1. TiO₂(001) (anatase, hydroxylated, terminal OH at 4.7 nm⁻²), surface Ti atom (bonded to 4 O, and to 2 O of the adsorbate; 1.4 Å below the adsorbate-free surface's top heavy atom) beside the adsorbed product of the step OH* + H2O2 → OOH* + H2O, θ = 0.78 nm⁻²: HSE06 ΔSCF on r2SCAN+rVV10 geometries (remark: the real surface's full reconstruction is left out; the product may have lower forms; less sure for a transition metal in a compound) Ti 2p3/2 BE shift from the substrate signal -0.48 eV
2. clean Ir(111), Ti atom (bonded to 4 I, and to 4 Ir of the surface) of intact adsorbed TiI4, θ = 0.98 nm⁻²: PBEsol ΔSCF on r2SCAN+rVV10 geometries (remark: not checked against measurements; partly dissociated, with a bond stretched by over 18%; at best metastable, as a reacted form is lower; less sure for a transition metal in a compound) core-level Ti 2p3/2 binding-energy shift (relative to Ti bonded to 4 I in gaseous titanium tetraiodide, after adding the adsorbate-free surface's work function) -2.71 eV
3. bare C54-TiSi2(001), surface Ti atom (bonded to 7 Si, and to O and C of the adsorbate; level with the adsorbate-free surface's top heavy atom) beside reacted Mo(CO)6 (split into C6MoO5 (on Si and Ti) and O (on Si and Ti)), coverage 0.64 per nm²: RPBE ΔSCF on r2SCAN+rVV10 geometries (remark: its lab check passed, but had no case like this; the thin slab distorts; the surface is metastable, as it has a lower form; other products may be lower) Ti 2p3/2 BE shift from the substrate signal 0.63 eV
4. bare TiN(100), surface Ti atom (bonded to 5 N, and to O of the adsorbate; 0.2 Å above the adsorbate-free surface's top heavy atom) beside the adsorbed product of the step H2O → OH* + H* (H2O dissociates at a bond to H), coverage 0.86 per nm²: RPBE ΔSCF on r2SCAN+rVV10 geometries (remark: its lab check passed, but had no case like this; the product may have lower forms) Ti 2p3/2 BE shift from the substrate signal 0.76 eV